We ran r²SCAN on the (112) facet of Ba2In7Ge in P-4m2 (remark: on (112), N next to Ba and In, H to Ge) and found that its energy of NH3's fragments side by side in r2SCAN is 0.10 eV.
When the (101) facet of ErCoSi in Pnma is calculated with r²SCAN (remark: on (101), N next to Er, H to Co), the energy of NH3's fragments side by side in r2SCAN is -1.88 eV.
We ran r²SCAN on the (10-14) surface of ZrTaC2 in R-3m (remark: on (10−14), N next to Zr, H to C) and found that its energy of NH3's fragments side by side in r2SCAN is -0.31 eV.
When the (210) surface of TiCoSi in Pnma is calculated with r²SCAN (remark: on (210), next to Co and Ti), the energy of NH3's fragments side by side in r2SCAN is -1.23 eV.
When the (10-14) facet of SrGaGe in P63/mmc is calculated with r²SCAN (remark: on (10−14), N next to Sr, H to Ge), the energy of NH3's fragments side by side in r2SCAN is -0.40 eV.
We ran r²SCAN on the (010) facet of Sr7Sn3O2 in Cmmm (remark: on (010), N next to Sr, H to Sn) and found that its energy of NH3's fragments side by side in r2SCAN is 0.38 eV.
When the (111) facet of ScGe2 in Cmcm is calculated with r²SCAN (remark: on (111), N next to Ge and Sc, H to Ge), the energy of NH3's fragments side by side in r2SCAN is -0.40 eV.
We ran r²SCAN on the (010) facet of Sc4As3S in Cmmm (remark: on the Sc2AsS side of (010), N next to Sc, H to As and Sc) and found that its energy of NH3's fragments side by side in r2SCAN is 0.63 eV.
We ran r²SCAN on the (110) surface of TiTa2Nb2 in I4/mmm (remark: on (110), N next to Nb and Ti, H to Nb, Ta and Ti) and found that its energy of NH3's fragments side by side in r2SCAN is -2.76 eV.
We ran r²SCAN on the (011) facet of NaBa3O in Amm2 (remark: on the Ba side of (011), N next to Ba, H to O) and found that its energy of NH3's fragments side by side in r2SCAN is -0.28 eV.
When the (10-10) facet of Sc2InS in P63/mmc is calculated with r²SCAN (remark: on (10−10), N next to Sc, H to In and Sc), the energy of NH3's fragments side by side in r2SCAN is -1.59 eV.
When the (001) facet of Ba2Nb5O9 in P4/mmm is calculated with r²SCAN (remark: on the BaO side of (001), N next to Ba, H to O), the energy of NH3's fragments side by side in r2SCAN is -0.22 eV.
When the (0001) facet of La5Ge3 in P63/mcm is calculated with r²SCAN (remark: on the La side of (0001), next to La), the energy of NH3's fragments side by side in r2SCAN is -2.44 eV.
We ran r²SCAN on the (100) facet of NaSc3Te4 in I4/mmm (remark: on (100), next to Na and Sc) and found that its energy of NH3's fragments side by side in r2SCAN is -0.19 eV.
We ran r²SCAN on the (010) facet of Ca2AlGe2 in Ibam (remark: on (010), N next to Ca, H to Ge) and found that its energy of NH3's fragments side by side in r2SCAN is -0.62 eV.
When the (201) surface of V2FeB2 in P4/mbm is calculated with r²SCAN (remark: on (201), N next to Fe and V, H to B and V), the energy of NH3's fragments side by side in r2SCAN is -1.85 eV.
We ran r²SCAN on the (100) facet of rock-salt ZrC in Fm-3m (remark: on (100), N next to Zr, H to C) and found that its energy of NH3's fragments side by side in r2SCAN is -0.40 eV.
When the (010) surface of Dy3Sb2Te in Immm is calculated with r²SCAN (remark: on (010), next to Dy), the energy of NH3's fragments side by side in r2SCAN is 0.15 eV.
We ran r²SCAN on the (10-10) surface of V2AlC MAX phase in P63/mmc (remark: on (10−10), N next to V, H to Al and V) and found that its energy of NH3's fragments side by side in r2SCAN is -1.00 eV.
We ran r²SCAN on the (0001) facet of Zr2Zn3Al in R-3m (remark: on the Zr side of (0001), N next to Zr, H to Al and Zr) and found that its energy of NH3's fragments side by side in r2SCAN is -1.38 eV.
When the (112) surface of SrGa4 in I4/mmm is calculated with r²SCAN (remark: on (112), next to Ga and Sr), the energy of NH3's fragments side by side in r2SCAN is -0.35 eV.
When the (100) facet of BaIn4 in I4/mmm is calculated with r²SCAN (remark: on (100), next to Ba and In), the energy of NH3's fragments side by side in r2SCAN is -0.37 eV.
We ran r²SCAN on the (001) facet of Ca2LaGa4 in Immm (remark: on (001), N next to Ca, H to Ga) and found that its energy of NH3's fragments side by side in r2SCAN is -0.97 eV.
We ran r²SCAN on the (100) facet of NbSn in P213 (remark: on (100), N next to Nb and Sn, H to Nb) and found that its energy of NH3's fragments side by side in r2SCAN is -1.34 eV.
We ran r²SCAN on the (021) facet of NaZr3N4 in Cmmm (remark: on (021), N next to Zr, H to N) and found that its energy of NH3's fragments side by side in r2SCAN is -0.60 eV.
We ran r²SCAN on the (101) facet of LuCoSn in Pnma (remark: on (101), next to Co and Lu) and found that its energy of NH3's fragments side by side in r2SCAN is -2.73 eV.